aqueous species Ge(HPO₄)(OH)₄²⁻, trigonal bipyramidal, singlet, ligand bound by 1 phosphoryl O, protonated at phosphoryl O; ligand, in any protonation state: phosphate; B3LYP-D4/C-PCM with no outer waters; bond length from Ge to the ligand's phosphoryl O: 1.953 Å; shortest Ge–O(hydroxide) distance: 1.808 Å; longest Ge–OH bond: 1.875 Å